r²SCAN predicts that Cl_O in low-density a-InGaZnO₄ (5.24 g/cm³) (at an O site originally bonded to Zn at 2.02 Å, Zn at 2.04 Å, In at 2.22 Å, In at 2.23 Å, Fermi level at the conduction band minimum, against ½Cl2 and ½O2) (remark: a learned potential made the glass; not checked against measurements; one site in one model; in a larger cell the conduction band may take its electrons) has an energy required to form the defect in charge state -1 of 2.40 eV.
LAK on r2SCAN geometries predicts that β-Ga₂O₃:F (C2/m) with [F] = 3.2×10²¹ cm⁻³ (5.56% of the O sites) (periodic array of neutral dopants, site beside 3 Ga (1 of them tetrahedral), at the undoped r2SCAN lattice, site symmetry m, no spin-orbit coupling) (remark: not checked against measurements; another form is close in energy, and other methods may prefer it) has a ratio of doped to pristine band group velocity at the Fermi level, with supercell folding corrected for of 0.99, a fraction of spectral weight remaining in the unfolded band at the Fermi surface (FS) of 94 %, a F-derived fraction of the band at the Fermi level EF of 3.2 % and a pre-doping band weight on the replaced atom at EF of 3.2 %.